crystal  symmetry  system  theory  remark  result
CaMgPH  P6$_3$mc, No. 186  -  RPA@r²SCAN  doubtful: it includes the strain energy of another functional's geometry  ΔE$_f$ -0.91 eV per atom
Bi3SbO2S4  Cm  -  HSE06  -  calculated lowest direct bandgap 2.158 eV
TaNb2Mo8  C2/m  -  HISS+SOC  -  N(E) within ~0.4 eV of E$_F$ 0.376 states/eV per atom
Ni$_3$In$_2$  P$\bar{3}$m1, No. 164  on the lattice of Au3In2  TPSS  -  N(E) within ~0.2 eV of E$_F$ 0.944 states/eV per atom; spin polarisation near the Fermi level -33.92 %; highest spin magnetic moment among all atomic sites 0.623 μB
CaSiS$_3$  Pm$\bar{3}$m, No. 221  -  WC  -  B$_0$ 78 GPa
YScO$_4$  Cm, No. 8  -1% biaxial strain in the (001) plane  PBEsol  -  calculated band gap E$_g$ 3.53 eV
In$_4$GaAs$_3$Bi$_2$  Imm2, No. 44  on the lattice of In4GaAs3Sb2  PBEsol  -  calculated band gap E$_g$ 0.00 eV
Rh$_4$BiP$_3$S$_4$  R3, No. 146  P1 order with 50% unlike pairs  HSE06  -  mean atomic volume 16.0 Å3/atom